Calculated properties

| crystal | space group | system | theory | result |
|---|---|---|---|---|
| ScHfTi2O4 | P2/m | - | HSE06 | electronic DOS in a window of about ±0.2 eV centered on the Fermi energy 0.406 states/eV per atom |
| rhombohedral Si5C3 | R3m, #160 | uniaxially strained by +1% along [0001] | r2SCAN+D3(BJ)-ATM | electronic DOS in a window of about ±0.2 eV centered on the Fermi energy 0.156 states/eV per atom; ΔE vs. the undeformed cell 1.724 meV atom⁻¹; σ_uniaxial (tensile > 0) 4.425 GPa |